When FeGa3 (P42/mnm) (+1.5% uniaxial strain along [100]) is calculated with r²SCAN, the effective mass of electrons is 0.98 mₑ.
We ran PET-OMat-S+D3(BJ) (machine-learned potential) on LiH3N3C3Se3Cl (R3m) and found that its atomic volume is 18 Å³ per atom.
We ran PET-OMat-S (machine-learned potential) on Pb₂NiGd (P4/nmm, No. 129) (remark: without LO-TO splitting) and found that its maximum zone-center phonon frequency (no LO-TO splitting) is 146 cm-1.
We ran optPBE-vdW on Pt₆CrSb (P4/mmm, No. 123) and found that its electronic DOS in a window of about ±0.2 eV centered on the Fermi energy is 1.032 states/eV per atom, its near-EF spin polarization is 54.72 % and its maximum local spin moment is 2.929 μB.